DFT results

| Compound | Space group | System | Theory | Result |
|---|---|---|---|---|
| trinickel disulphide (Ni$_{3}$S$_{2}$) | R32 | (0001) face, 4.7 Å thick layer | PET-OMat-S (machine-learned potential) | surface energy 1.16 J/m² |
| MoSeTe | P$\bar{3}$m1 | atomically thin sheet, 2-layer-thick film | PBE+D3(BJ) | cleavage energy 0.56 J/m² |
| CuAu-ordered Al$_{0.5}$In$_{0.5}$As | P$\bar{4}$m2 | - | DFT-LDA | elastic Debye temperature 302.0 K |
| ZrTiNO | R3m | neutral Zr vacancy, supercell of 28 atoms | DFT-LDA | density of states within about 0.4 eV of the Fermi level 0.381 states/eV per atom |
| WSeTe | P3m1 | vanadium at the W position (site 1 of 4), 1 in every 12 substituted | PET-OMat-S+D3(BJ) (machine-learned potential) | substitution energy -0.65 eV |
| delafossite copper(I) gallium oxide(11$\bar{2}$0) | R$\bar{3}$m | 7.4 Å thick layer | GGA-PBEsol | surface energy 1.13 J/m² |
| K$_{4}$ZnP$_{2}$ | R$\bar{3}$m | neutral Zn vacancy, biaxially strained by +1% in the (0001) plane, cell of 28 atoms | r2SCAN meta-GGA | calculated widest gap near the Fermi level 1.003 eV; calculated gap between filled and empty levels 0.357 eV |
| ordered Hf$_{0.5}$Zr$_{0.5}$N | P4/mmm | vanadium at the Hf position, 1 in every 8 substituted | GGA-PBE | lattice constant a 3.220 Å; lattice constant c 4.554 Å; mean distance from the doped site to its 6 nearest neighbours 2.265 Å; change in volume per atom -1.034 % |